Calculated properties

1. smirnite (Bi2O2(TeO3)): r2SCAN+rVV10 mean Bader charge (Bi) 1.99 e, mean Bader charge (Te) 2.26 e, mean Bader charge (O) -1.25 e
2. FeOTe (Pmma): r2SCAN mean spins with what they induce (Fe) 4.18 μB
3. TaVWMo (F-43m): r2SCAN mean Bader basin volume (Ta) 15.7 Å³, mean Bader basin volume (V) 11.0 Å³, mean Bader basin volume (W) 19.0 Å³, mean Bader basin volume (Mo) 16.7 Å³
4. Ir3Ga2B (Pmm2): r2SCAN unscreened plasma energy of free electrons 5.35 eV, least unscreened plasma energy over polarisations 4.64 eV, lowest plasmon 23.38 eV, sunlight absorbed by an opaque piece 46 %, daylight through a 10 nm film 30 %, width of hyperbolic range 0.00 eV
5. MnPd2Ag (I4/mmm): r2SCAN width of hyperbolic range 0.00 eV, mean interband ε2 from 800 to 2500 nm 21
6. ordered KI0.25Br0.75 (Pm-3m): r2SCAN+rVV10 volume 37.2 Å³/atom
7. Rb2PaCl4F2 (C2/m): r2SCAN+rVV10 volume 26.6 Å³/atom
8. ScHf3N (Pmn21): r2SCAN (remark: metallic, and in good metals electrons carry most of the heat) bulk over shear modulus 1.76, longitudinal sound speed 4.47 km/s, transverse sound speed 2.54 km/s, mean sound speed 2.83 km/s, Debye temperature 317 K, minimum lattice thermal conductivity 0.76 W/(m K)
9. PaVCo2H6 (R-3m): HSE06 calculated gap of one spin 0.66 eV
10. Ca3ScAl8 (R3m): r2SCAN mean Bader basin volume (Ca) 14.2 Å³, mean Bader basin volume (Sc) 14.1 Å³, mean Bader basin volume (Al) 23.4 Å³
11. LiAg2PaS4 (P2/m): r2SCAN energy of formation -1.11 eV/atom
12. Au6Ge2Bi (C2/m): r2SCAN unscreened plasma energy of free electrons 6.26 eV, least unscreened plasma energy over polarisations 5.86 eV, lowest plasmon 10.75 eV, plasmonic quality −ε1/ε2 at 633 nm 0.99, sunlight absorbed by an opaque piece 23 %, daylight through a 10 nm film 18 %